| Crystal | Symmetry | Case | Functional | Maximum distance from Nb to its first-shell neighbors [angstrom] | Mean ε_trans [%] |
|---|---|---|---|---|---|
| NbHf3C2N2 | Cm, monoclinic | -4.5% uniaxial strain parallel to [001] | PBE | 2.334 | 1.154 |